free-standing (100) slab of tetragonal (P42/nmc) HfO$_2$ with 8 cation layers, 1 oxygen per 37 Å² of each face exchanged for 2 fluorine apiece, indices for lattice parameters 3.6, 3.6 and 5.2 Å by r2SCAN+rVV10 (remark: not checked against measurements; it may have no barrier to the lower form; only metastable) → mean bond length of F bound to 1 cation (at the face with the higher vacuum level) 1.90 Å, mean Bader charge of F bound to 1 cation (at the face with the higher vacuum level) -0.69 e, ⟨d$_M$–O⟩ for μ_3-O at the higher-E$_{vac}$ surface 2.08 Å, mean QTAIM charge of O coordinated by 3 cations at the surface with the higher vacuum level -1.30 e